Computed values

formula, space group, method, calculated VBM–CBM gap [eV]
LiGaH4, I41/a, G0W0 with spin-orbit coupling, 6.1